DFT results

crystal  system  functional  remark  result
bare W(110)  Cl atom (in Cl3Mo; bonded to Mo, and to 2 W of the surface) of the adsorbed product of the step MoCl4* → MoCl3* + Cl* (earlier: MoCl5 dissociates at its bond to Cl), coverage 0.88 per nm²  PBEsol ΔSCF on r2SCAN+rVV10 geometries  its lab check passed, but had no case like this; the product may have lower forms  core-level Cl 2p3/2 binding energy (from the Fermi level, calibrated to one measured line) 198.93 eV
clean RuAl(110)  Cl atom (in Cl2Si; bonded to Si, and to Ru of the surface) of reacted SiCl4 (split into Cl2Si (on Ru) and 2 × Cl (on Al and Ru)), coverage 1.00 per nm²  PBEsol ΔSCF on r2SCAN+rVV10 geometries  its lab check passed, but had no case like this; other products may be lower  core-level Cl 2p3/2 binding energy (from the Fermi level, calibrated to one measured line) 199.32 eV
bare monoclinic-phase HfO2 (001) substrate  Cl atom (in BCl2; bonded to B, and to Hf of the surface) of reacted BCl3 (split into BCl2 (on Hf and O) and Cl (on Hf)), coverage 0.95 per nm²  r2SCAN ΔSCF on r2SCAN+rVV10 geometries  its lab check passed, but had no case like this; the surface is metastable, as it has a lower form; other products may be lower  core-level Cl 2p3/2 binding energy (from the vacuum level of the adsorbate-free surface, calibrated to one measured line) 205.20 eV
clean MgO(100)  Cl atom (bonded to Al, and to Mg of the surface) of intact adsorbed AlMe2Cl, coverage 0.71 per nm²  HSE06 ΔSCF on r2SCAN+rVV10 geometries  its lab check passed, but had no case like this  core-level Cl 2p3/2 binding energy (from the vacuum level of the adsorbate-free surface, calibrated to one measured line) 203.27 eV
clean NiAl(110)  Cl atom (bonded to Al of the surface; one of 2 alike) of reacted SnCl4 (split into Cl3Sn (on Al and Ni) and Cl (on Al and Ni)), coverage 1.08 per nm²  PBEsol ΔSCF on r2SCAN+rVV10 geometries  its lab check passed, but had no case like this; other products may be lower  core-level Cl 2p3/2 binding energy (from the Fermi level, calibrated to one measured line) 198.19 eV
AlN(0001), with OH on three in four of the top Al atoms and H2O on the rest  Cl atom (bonded to Hf; accepting 3 H bonds from O; one of 4 alike) of intact adsorbed HfCl4, coverage 1.00 per nm²  PBEsol ΔSCF on r2SCAN+rVV10 geometries  its lab check passed, but had no case like this; the slab has an unscreened polarization field; the surface is metastable, as it has a lower form; the slab's own field lowers the top's lines by roughly 0.55 eV against the substrate's; at best metastable, as a reacted form is lower; a bond of the surface opens  core-level Cl 2p3/2 binding energy (from the vacuum level of the adsorbate-free surface, calibrated to one measured line) 202.62 eV
amorphous InGaZnO4 with 6.9 OH groups/nm²  Cl atom (in Cl4Ta; bonded to Ta; accepting an H bond from O; one of 2 alike) of reacted TaCl5 (split into Cl4Ta (on In and O) and Cl (on Ga)), coverage 0.86 per nm²  PBEsol ΔSCF on r2SCAN+rVV10 geometries  its lab check passed, but had no case like this; one small patch, and a learned potential made the glass; the surface is metastable, as it has a lower form; other products may be lower  core-level Cl 2p3/2 binding energy (from the vacuum level of the adsorbate-free surface, calibrated to one measured line) 203.49 eV
amorphous Al2O3 with 7.2 OH groups/nm²  Cl atom (bonded to Si) of intact adsorbed Si(nPr)Cl3, coverage 0.90 per nm²  HSE06 ΔSCF on r2SCAN+rVV10 geometries  its lab check passed, but had no case like this; one small patch, and a learned potential made the glass; the surface is metastable, as it has a lower form; at best metastable, as a reacted form is lower; a bond of the surface opens  core-level Cl 2p3/2 binding energy (from the vacuum level of the adsorbate-free surface, calibrated to one measured line) 204.89 eV
bare Mo(110)  Cl atom (bonded to Mo) of intact adsorbed MoCl5, coverage 0.89 per nm²  RPBE ΔSCF on r2SCAN+rVV10 geometries  its lab check passed, but had no case like this; may be in another magnetic state; at best metastable, as a reacted form is lower; a charge-transfer final state, so the main line may lie higher  core-level Cl 2p3/2 binding energy (from the Fermi level, calibrated to one measured line) 197.09 eV
bare Si(100), with buckled dimers (p(2×2))  Cl atom (bonded to Si of the surface) of reacted Si2Cl6 (split into Cl5Si2 (on Si) and Cl (on Si)), coverage 0.85 per nm²  r2SCAN ΔSCF on r2SCAN+rVV10 geometries  its lab check passed, but had no case like this; other products may be lower  core-level Cl 2p3/2 binding energy (from the vacuum level of the adsorbate-free surface, calibrated to one measured line) 204.03 eV
bare Cu(111)  Cl atom (bonded to As; one of 2 alike) of intact adsorbed AsCl3, coverage 1.14 per nm²  PBEsol ΔSCF on r2SCAN+rVV10 geometries  its lab check passed, but had no case like this; at best metastable, as a reacted form is lower  core-level Cl 2p3/2 binding energy (from the Fermi level, calibrated to one measured line) 198.30 eV
bare NiSi (010) substrate (Pnma axes, b < a, c)  Cl atom (bonded to Si) of intact adsorbed SiCl4, coverage 0.89 per nm²  PBEsol ΔSCF on r2SCAN+rVV10 geometries  its lab check passed, but had no case like this; the thin slab distorts; the surface is metastable, as it has a lower form; at best metastable, as a reacted form is lower; a charge-transfer final state, so the main line may lie higher  core-level Cl 2p3/2 binding energy (from the Fermi level, calibrated to one measured line) 199.50 eV
clean TiN(100)  Cl atom (in Cl3Si; bonded to Si, and to Ti of the surface; one of 2 alike) of reacted SiCl4 (split into Cl3Si (on Ti) and Cl (on Ti)), coverage 0.86 per nm²  PBEsol ΔSCF on r2SCAN+rVV10 geometries  its lab check passed, but had no case like this; other products may be lower  core-level Cl 2p3/2 binding energy (from the Fermi level, calibrated to one measured line) 199.68 eV
Ge(100)-p(2×2) (clean, buckled dimers)  Cl atom (bonded to Ge of the surface) of the adsorbed product of the step MoO2Cl2 → MoO2Cl* + Cl*, coverage 0.78 per nm²  HSE06 ΔSCF on r2SCAN+rVV10 geometries  its lab check passed, but had no case like this; the product may have lower forms  core-level Cl 2p3/2 binding energy (from the vacuum level of the adsorbate-free surface, calibrated to one measured line) 202.97 eV
(2×2)-O_hcp/Ru(0001) at θ_O = 0.25  Cl atom (bonded to Si) of intact adsorbed SiH2Cl2, coverage 0.99 per nm²  RPBE ΔSCF on r2SCAN+rVV10 geometries  its lab check passed, but had no case like this; at best metastable, as a reacted form is lower; the hole is probably overscreened in this small cell; a charge-transfer final state, so the main line may lie higher  core-level Cl 2p3/2 binding energy (from the Fermi level, calibrated to one measured line) 200.13 eV
hydroxylated (0001) surface of wurtzite ZnO with 5.6 bridging OH groups per nm²  Cl atom (bonded to Zn of the surface) of reacted AlMe2Cl (split into C2H6Al (on O) and Cl (on Zn)), coverage 0.92 per nm²  HSE06 ΔSCF on r2SCAN+rVV10 geometries  its lab check passed, but had no case like this; the slab has an unscreened polarization field; the slab's own field lowers the top's lines by roughly 0.2 eV against the substrate's; other products may be lower  core-level Cl 2p3/2 binding energy (from the vacuum level of the adsorbate-free surface, calibrated to one measured line) 201.49 eV